Within PBEsol, LaScZrPt2 (F222) is found to have a computed band gap of 0.0 eV.